DFT results

| formula | system | functional | remark | new Mg-O bond length in the product [Å] |
|---|---|---|---|---|
| amorphous SiO2 with 4.1 OH per nm² | reaction O-H* + MgCp2 → O-Mg(C5H5)* + CpH (first ligand exchange), 1.45 nm² cell | r2SCAN+rVV10 | one patch of a glass that a learned potential made; the reference surface relaxed to a lower form | 1.88 |